Calculated properties

| compound | case | theory | remark | average bond length for the stretching mode [angstrom] | bond-parallel Cartesian force constant k$_∥$ between the two bonded atoms [eV/Å²] |
|---|---|---|---|---|---|
| α-cristobalite SiO$_2$(101) with a single-silanol density of 4.9 nm⁻² | band of the Hf-Cl stretch of Cl bonded to Hf (the lower in wavenumber of 2 such; one mode per cell) at the reacting site after the step Si-O-H* + HfCl4 → Si-O-HfCl3* + HCl (earlier: SiCl4 binds at O-H and loses Cl as HCl, then H2O replaces the grafted group's Cl with OH, releasing HCl (three times)), cell area 1.6 nm² | r2SCAN+rVV10 | the product may have lower forms | 2.395 | 10.4 |